Calculated properties

The O interstitial in 4H-silicon carbide (4H polytype, charge -1, spin 1/2, about Cs symmetry, nucleus: C with 4 Si at 1.86 to 1.87 Å, 1.86 Å from the atom with the most spin, mean of 2 alike) was studied in hybrid DFT (HSE06) (remark: this charge is never the stable one; probably depends on the cell's size), where its smallest-magnitude principal component of the carbon-13 HFC tensor equals 31.6 MHz, its A(¹³C) principal value (second largest in magnitude) equals 32.1 MHz, its largest-magnitude principal value of the ¹³C hyperfine tensor equals 34.3 MHz and its part of the ¹³C hyperfine constant a_iso due to core-electron spin polarization equals 0.88 MHz.